Simulation summary

At the PBEsol level, the (001) surface of Pd2Ni3 (space group Immm) (13.3 Å thin film) shows a mean NN distance of 2.461 angstrom, a geometric slab thickness excluding atomic radii of 11.65 angstrom and a minimum atomic pair distance r_min of 2.389 angstrom. At the PBE level, a neutral missing vanadium atom (Va_V) in MgV2O6 (space group C2/m) (27-atom host supercell) (remark: doubtful) shows a M_tot per cell of 3.001 μB and a largest single-site spin moment (m_max) of 0.811 μB. According to r²SCAN+rVV10, a neutral missing Ga atom (v_Ga) in HfAgGa2 (space group P4/mmm) (32-atom host supercell) has a DOS near EF (about ±0.4 eV) of 0.387 states/eV per atom. According to LDA, a 2D sheet of In4Se3S (space group C2/m) (2L) has an ionisation energy of 5.92 eV.